Simulation summary

| crystal | system | theory | remark | isotropic component of the nickel-61 hyperfine tensor [MHz] |
|---|---|---|---|---|
| monoclinic HfO2 | Ni interstitial, charge +3, spin 1/2, about C1 symmetry, nucleus: Ni with 4 O at 1.83 Å and 2 Hf at 2.56 to 2.61 Å, part of the defect and with the most spin | r2SCAN on HSE06 geometries | transition-metal guests' couplings missed their lab check; much of the isotropic part may be the PAW potential's error; the orbital term is left out, and may be large | -127 |